Simulation summary

We ran r2SCAN+rVV10 on Ga3 Se4 in No. 58 and found that its calculated minimum vertical gap between the valence and conduction bands is 1.54 eV. When MgVO2 in R-3m is calculated with DFT-HSE06, the calculated minimum vertical gap between the valence and conduction bands is 3.46 eV, the volumetric mass density is 4.65 g/cc and the energy above the convex hull of competing phases is -7 meV atom⁻¹. When Al2 S5 Sr1 Zn1 in No. 14 is calculated with DFT-r2SCAN, the calculated minimum vertical gap between the valence and conduction bands is 3.87 eV. We ran DFT-r2SCAN on Co1 N2 Sr2 in No. 139 and found that its calculated minimum vertical gap between the valence and conduction bands is 0.78 eV and its calculated band gap with SOC is 0.69 eV. When ScNbN2 in P63/mmc is calculated with DFT-HSE06, the calculated minimum vertical gap between the valence and conduction bands is 0.43 eV. We ran r2SCAN+rVV10 on Ge1 Se4 Te1 in No. 14 and found that its calculated minimum vertical gap between the valence and conduction bands is 0.99 eV. When F4 Ge1 in No. 217 is calculated with DFT-HSE06, the calculated minimum vertical gap between the valence and conduction bands is 8.37 eV. We ran DFT-HSE06 on H1 N1 O5 Si3 in No. 8 and found that its calculated minimum vertical gap between the valence and conduction bands is 6.60 eV. We ran r2SCAN+U on Fe1 O5 Sc1 Zn2 in No. 194 and found that its calculated minimum vertical gap between the valence and conduction bands is 2.01 eV. We ran DFT-r2SCAN on Ag1 B1 Hf2 O6 in No. 61 and found that its calculated minimum vertical gap between the valence and conduction bands is 2.04 eV. When Sc2Te3 in Fddd is calculated with DFT-HSE06, the calculated minimum vertical gap between the valence and conduction bands is 0.71 eV. We ran r2SCAN+rVV10 on MgS in F-43m and found that its calculated minimum vertical gap between the valence and conduction bands is 4.12 eV. We ran r2SCAN+U on KFe2OF5 in P4/mmm and found that its calculated minimum vertical gap between the valence and conduction bands is 3.32 eV. We ran r2SCAN+U on YCuMnO4 in P2/m and found that its calculated minimum vertical gap between the valence and conduction bands is 0.34 eV. When Br2 F2 Mo1 in No. 64 is calculated with r2SCAN+U+rVV10, the calculated minimum vertical gap between the valence and conduction bands is 0.32 eV. We ran DFT-r2SCAN on ordered KIn₀.₅Ga₀.₅O₂ in No. 82 and found that its calculated minimum vertical gap between the valence and conduction bands is 2.82 eV. We ran DFT-r2SCAN on SrCuZnF7 in P21/c and found that its calculated minimum vertical gap between the valence and conduction bands is 1.75 eV. We ran DFT-r2SCAN on Mn3 Sb2 in No. 115 and found that its calculated minimum vertical gap between the valence and conduction bands is 1.26 eV. When Cu1 Hg1 O2 in No. 92 is calculated with r2SCAN+U, the calculated minimum vertical gap between the valence and conduction bands is 1.54 eV. We ran DFT-HSE06 on NaTi(HF2)F4 in P-1 and found that its calculated minimum vertical gap between the valence and conduction bands is 6.67 eV. We ran DFT-HSE06 on NaGaH4 in Cmcm and found that its calculated minimum vertical gap between the valence and conduction bands is 6.21 eV. When RuPoBr6 in Cm (no spin) is calculated with r2SCAN+rVV10, the calculated minimum vertical gap between the valence and conduction bands is 0.33 eV. We ran DFT-HSE06 on LiBiO3 in Pccn and found that its calculated minimum vertical gap between the valence and conduction bands is 1.68 eV. As measured, LiBiO3 (Pccn) has an optical gap of 1.7 eV (diffuse reflectance). We ran r2SCAN+rVV10 on Cd1 Ga1 Sb1 Se1 in No. 31 and found that its calculated minimum vertical gap between the valence and conduction bands is 0.56 eV.